Simulation summary

With DFT-r2SCAN, we obtain for L11 PtAg (R-3m, rhombohedral) an average net Bader charge per Pt atom of -0.23 e and an average net Bader charge per Ag atom of 0.23 e.
Calculations on Hf3Zr6O (Cmc21, orthorhombic) with DFT-r2SCAN yield an average net Bader charge per Hf atom of -0.30 e, an average net Bader charge per Zr atom of 0.40 e and an average net Bader charge per O atom of -1.50 e.
With DFT-r2SCAN, we obtain for SrNi2Cu (R3m) an average net Bader charge per Sr atom of 1.34 e, an average net Bader charge per Ni atom of -0.47 e and an average net Bader charge per Cu atom of -0.41 e.
With DFT-r2SCAN, we obtain for Zr4RhC2 (Cmcm, orthorhombic) an average net Bader charge per Zr atom of 1.62 e, an average net Bader charge per Rh atom of -2.18 e and an average net Bader charge per C atom of -2.14 e.
Calculations on AuGaSn (P-1, triclinic) with DFT-r2SCAN yield an average net Bader charge per Au atom of -0.90 e, an average net Bader charge per Ga atom of 0.39 e and an average net Bader charge per Sn atom of 0.52 e.
With DFT-r2SCAN, we obtain for Sr2TaN3 (C2/c) an average net Bader charge per Sr atom of 1.50 e, an average net Bader charge per Ta atom of 2.31 e and an average net Bader charge per N atom of -1.77 e.
With DFT-r2SCAN, we obtain for Ca2Ni4Ge3P (P4mm, tetragonal) an average net Bader charge per Ca atom of 1.40 e, an average net Bader charge per Ni atom of -0.21 e, an average net Bader charge per Ge atom of -0.37 e and an average net Bader charge per P atom of -0.83 e.
Calculations on C17H17N3O4 (P1, triclinic) with r²SCAN+rVV10 yield an average net Bader charge per C atom of 0.26 e, an average net Bader charge per H atom of 0.20 e, an average net Bader charge per O atom of -1.26 e and an average net Bader charge per N atom of -0.89 e.
With DFT-r2SCAN, we obtain for CmF3 (P63/mmc) a Bader partial charge averaged over Cm sites of 2.38 e and an average net Bader charge per F atom of -0.79 e.
With r²SCAN+rVV10, we obtain for BiAs3 (Pmm2, orthorhombic) an average net Bader charge per Bi atom of 0.61 e and an average net Bader charge per As atom of -0.20 e.
With DFT-r2SCAN, we obtain for Na2LiScF6 (P21/c, monoclinic) an average net Bader charge per Na atom of 0.91 e, an average net Bader charge per Li atom of 0.92 e, an average net Bader charge per Sc atom of 2.22 e and an average net Bader charge per F atom of -0.83 e.
With DFT-r2SCAN, we obtain for LuB2C2 (P4/mbm) an average net Bader charge per Lu atom of 1.85 e, an average net Bader charge per B atom of 1.74 e and an average net Bader charge per C atom of -2.66 e.